Simulation summary

[HSE] Ge5H10N2Te2 in C2/c, at 6 GPa: CBM effective mass = 0.61 m0
[GGA-PBEsol] Ga8P7Sb in I-42m, +0.8% biaxial strain in the (001) plane: computed energy band gap = 1.08 eV
[N12] Rb3CrSe4 in I-43m: DOS within ~0.2 eV of EF = 0.549 states/eV per atom, spin polarization near EF = 99.99 %, maximum spin magnetic moment on a single atom = 1.046 μB
[r²SCAN] VSCl in C2/m, -2.4% uniaxial strain along [010] (remark: doubtful: the average over energy may be far from the value at the Fermi level itself, and can even change the other way): DOS within ~0.2 eV of EF = 0.643 states/eV per atom
[v2-sregTM] manganese tetraboride in Immm, +4.5% shear strain between [001] and [100]: DOS within ~0.2 eV of EF = 0.117 states/eV per atom, spin polarization near EF = -21.11 %, maximum spin magnetic moment on a single atom = 0.621 μB
[WC] Ru2MoNb3 in P4/mmm, +1.5% uniaxial strain along [001] (remark: doubtful: the k-mesh, or the interpolation on it, may be too coarse): DOS within ~0.2 eV of EF = 0.814 states/eV per atom
[MACE-MPA-0 (machine-learned potential)] NaCu2VS4 in P-42m (remark: without LO-TO splitting): ω_max(Γ) = 418 cm⁻¹
[GGA-PBEsol] Cr8WTaHf2 in P-4m2: DOS within ~0.4 eV of EF = 0.908 states/eV per atom, modulus of rigidity (Hill average) = 86.40 GPa, polycrystalline Young's modulus (Hill) = 231.7 GPa, elastic tensor component C11 = 360.2 GPa, elastic tensor component C12 = 176.3 GPa, elastic tensor component C13 = 190.1 GPa
[GGA-PBEsol] Y2VNiO6 in R-3 (remark: doubtful): magnetic moment per atom = 0.10 Bohr magnetons per atom
[GGA-PBEsol] NpPd2Si2 in I4/mmm, +3.6% biaxial strain in the (110) plane (remark: not the ground state): atomic volume = 17.1 Å^3/atom
[GGA-PBEsol] RbK2AsF6 in Fm-3m: photon energy at which the absorption coefficient reaches 10 μm⁻¹ = 4.165 eV, optical reflectivity at a wavelength of 589 nm = 5.613 %, 589 nm refractive index = 1.621, extinction coefficient at 589 nm = 0.000, 193 nm refractive index = 1.486, extinction coefficient at 193 nm = 0.051
[r²SCAN] zinc selenide in R3m, +1.5% biaxial strain in the (0001) plane: computed energy band gap = 1.77 eV [measured: unstrained ZnSe (F-43m): band gap = 2.58 eV (298 K)]
[revM11] C10H6F6N2O2 in P-1, at 6 GPa: computed smallest direct gap = 9.216 eV
[GGA-PBEsol] Hg2Mg2S3Se in R3m: atomic volume = 24.9 Å^3/atom
[r²SCAN] Cu3IrIn8 in Pm-3m, at 3 GPa (remark: doubtful): DOS within ~0.4 eV of EF = 0.392 states/eV per atom
[BLYP] TaCu in Pm-3m: atomic volume = 15.7 Å^3/atom
[PET-MAD-S 1.6 (machine-learned potential)] Sn7Ge5Si2 in Cm: lowest zone-center optical phonon frequency (negative if imaginary) = 39.55 cm⁻¹
[GGA-PBEsol] NiNb7 in R-3m, -0.5% uniaxial strain along [11-20]: atomic volume = 16.6 Å^3/atom
[r²SCAN-L] LaCa3Te4 in Cmmm: DOS within ~0.2 eV of EF = 0.342 states/eV per atom
[r²SCAN] LiLa2AgO2S2 in P-4m2: CBM effective mass = 0.43 m0
[GGA-PBEsol] Ni2CoPtSi8 in R-3m, at 6 GPa: atomic volume = 13.1 Å^3/atom
[r²SCAN] Ru3WNbV in P4mm, -1.6% biaxial strain in the (001) plane: DOS within ~0.2 eV of EF = 0.882 states/eV per atom, strain energy Es = 7.686 meV per atom, mean biaxial stress (tension positive) = -4.810 GPa
[M06-SX] CrUBa2O6 in P4/mmm, P4/mmm order with 67% unlike pairs: maximum spin magnetic moment on a single atom = 2.925 μB
[GGA-PBEsol] Ga2Hf3 in P4/mbm, +2% biaxial strain in the (001) plane: atomic volume = 18.7 Å^3/atom
[LDA] Ta5Ru in Cmmm: DOS within ~0.2 eV of EF = 0.747 states/eV per atom
[HSE] Pb3CaGe2O8 in C2, -1% uniaxial strain along [010]: computed smallest direct gap = 4.126 eV, hole effective mass (harmonic mean over directions) = 1.522 m0, strain energy Es = 0.476 meV per atom, applied uniaxial stress (σ > 0 for tension) = -0.997 GPa
[r²SCAN0] ZnHgSeTe in P-4m2: computed energy band gap = 1.53 eV
[r²SCAN] Ru2BiO6 in P-31m, +2% biaxial strain in the (0001) plane: out-of-plane strain normal to (0001) = -3.123 %
[HSE] In3Al2P3Sb2 in Imm2: photon energy at which the absorption coefficient reaches 10 μm⁻¹ = 2.502 eV, optical reflectivity at a wavelength of 589 nm = 32.20 %, 589 nm refractive index = 3.610, extinction coefficient at 589 nm = 0.211, 193 nm refractive index = 1.264, extinction coefficient at 193 nm = 2.478
[SevenNet-0 (machine-learned potential)] B19 RhMo in Pmma, +1% biaxial strain in the (100) plane: strain energy Es = 3.329 meV per atom, mean biaxial stress (tension positive) = 3.537 GPa
[HSE] silica in P6322, -0.8% uniaxial strain along [11-20]: length of lattice vector a = 5.075 Å, length of lattice vector c = 8.561 Å, volumetric mass density = 2.096 g cm⁻³, average distance from each atom to its closest neighbor = 1.605 Å, shortest O nearest-neighbour distance = 1.601 Å, longest O bond length in the first coordination shell = 1.609 Å [measured: unstrained SiO2 (amorphous, fused quartz fiber): density = 2.2 g/cm³; unstrained SiO2 (β-tridymite (intermediate), P6322): a = 5.01 Å]
[GGA-PBEsol] SnGe3Te4 in Pmmm: atomic volume = 27.1 Å^3/atom